First-principles data

* clean (11-20) surface of GaN, reaction In(CH3)3(g) → In(CH3)2* + CH3* (dissociative adsorption; In(CH3)2 goes to the N atom and CH3 to the Ga atom) at two bonded surface atoms (bare Ga and bare N), 1.14 nm² slab cell: r2SCAN+rVV10 length of the new In-N bond in the product 2.16 Å, length of the new C-Ga bond in the product 1.98 Å